Computed values

Calculations on TiIrAl5 (P4/mmm) with DFT (r2SCAN) yield an a-axis length of 4.141 angstrom and a cell length c of 6.590 angstrom.

Calculations on KGeH3 (Pmn21) with DFT-PBEsol yield an a-axis length of 6.986 angstrom, a lattice constant b of 4.531 angstrom and a cell length c of 5.349 angstrom.

With DFT (r2SCAN), we obtain for Ge3 La2 O2 Sc4 (I4/mmm, no. 139) an a-axis length of 4.325 angstrom, a cell length c of 23.78 angstrom, a D_calc of 5.282 g/cc, an avg. NN distance rNN of 2.456 angstrom and a min. internuclear distance of 2.172 angstrom.

Calculations on In1 Mn2 O6 Ta1 (R3, no. 146) with DFT (r2SCAN) yield an a-axis length of 5.363 angstrom and a cell length c of 14.22 angstrom.

With DFT (r2SCAN), we obtain for Au1 S2 Sb1 (P-1, no. 2) an a-axis length of 5.844 angstrom, a lattice constant b of 6.542 angstrom, a cell length c of 6.619 angstrom, a D_calc of 5.750 g/cc, an avg. NN distance rNN of 2.333 angstrom and a min. internuclear distance of 2.287 angstrom.

Calculations on Ba2 Nb2 O7 (C2/m, no. 12) with hybrid DFT (HSE06) yield an a-axis length of 7.969 angstrom, a lattice constant b of 10.54 angstrom, a cell length c of 5.474 angstrom, a D_calc of 4.224 g/cc, an avg. NN distance rNN of 1.984 angstrom and an interaxial angle β in the conventional cell of 101.8 degrees.

Calculations on Cs(Rb) in Au1 K1 Rb1 Sb1 (P2_1/m, no. 11) (1 in 8) with DFT (r2SCAN) yield an a-axis length of 6.349 angstrom, a lattice constant b of 6.774 angstrom, a cell length c of 7.096 angstrom, an average distance from the impurity site to the 15 nearest atoms of 4.014 angstrom and a ΔV/V (per-atom volumes) of 0.877 %.

Calculations on Mg1 Sn3 (I4/mmm, no. 139) with DFT (r2SCAN) yield an a-axis length of 4.682 angstrom and a cell length c of 9.302 angstrom.